Compound & Case & Theory & Remark & Result \\
\hline
thermal ALD of CuAl on Al/Cu-terminated η2-CuAl(001) (axes b < c < a) from Cu(dmap)2, then AlCl3, then H2 & doses: 10 Pa for 2 s then 100 Pa for 10 s then 100 Pa for 10 s, with 5 s purges, dmap: 1-dimethylamino-2-propoxide & a mean-field microkinetic model on r²SCAN+rVV10//rev-vdW-DF2 (worse than guessing on published processes) & this model missed its lab check; growth from the precursor alone may be false; the precursor already loosens a ligand as it lands; the model has no sink for the precursor's carbon, so any that stays limits growth; saturation is unsure, as dense layers rebuild the surface; unlimited, CVD-like growth from an endless supply of gas, off the film's composition, with solid C favoured & net Al growth per cycle (200 °C) 0.00 atoms/nm²; net Cu growth per cycle (200 °C) 0.51 atoms/nm²; net Al growth per cycle (300 °C) 0.00 atoms/nm²; net Cu growth per cycle (300 °C) 6.8 atoms/nm²; net Al growth per cycle (400 °C) 0.091 atoms/nm²; net Cu growth per cycle (400 °C) 280 atoms/nm² \\
thermal ALD of CuAl2 on Al/Cu-terminated θ-CuAl2(101) from Cu(hfac)(cod), then AlH3(N(CH3)3) & doses: 10 Pa for 2 s then 100 Pa for 10 s, with 5 s purges, cod: 1,5-cyclooctadiene, hfac: hexafluoroacetylacetonate & a mean-field microkinetic model on r²SCAN+rVV10//rev-vdW-DF2 (worse than guessing on published processes) & this model missed its lab check; the precursor already loosens a ligand as it lands; the model has no sink for the precursor's carbon, so any that stays limits growth; some by-products' volatility is assumed; saturation is unsure, as dense layers rebuild the surface; the cycles deposit an excess of the co-reactant's metal, with solid AlF3 favoured; the co-reactant alone keeps depositing its own metal & net Al growth per cycle (100 °C) 4100 atoms/nm²; net Cu growth per cycle (100 °C) 0.00 atoms/nm² \\
thermal ALD of NiAl on Al-terminated NiAl(100) from Ni(EtCp)2, then Al(CH3)2Cl, then H2 & doses: 10 Pa for 2 s then 100 Pa for 10 s then 100 Pa for 10 s, with 5 s purges & a mean-field microkinetic model on r²SCAN+rVV10//rev-vdW-DF2 (worse than guessing on published processes) & this model missed its lab check; the model has no sink for the precursor's carbon, so any that stays limits growth; the cycles deposit an excess of the co-reactant's metal, with solid C favoured; the co-reactant alone keeps depositing its own metal & net Al growth per cycle (300 °C) 1.3 atoms/nm²; net Ni growth per cycle (300 °C) 0.025 atoms/nm² \\
thermal ALD of RuAl on Al/Ru-terminated RuAl(110) from Ru(CO)5, then Al(CH3)3 & doses: 10 Pa for 2 s then 100 Pa for 10 s, with 5 s purges & a mean-field microkinetic model on rev-vdW-DF2 (worse than guessing on published processes) & this model missed its lab check; growth from the precursor alone may be false; the model has no sink for the precursor's carbon, so any that stays limits growth; saturation is unsure, as dense layers rebuild the surface; no growth of RuAl, with solid C favoured; that may be false, as this functional puts deposition too far uphill & net Al growth per cycle (400 °C) 0.018 atoms/nm²; net Ru growth per cycle (400 °C) 0.00 atoms/nm² \\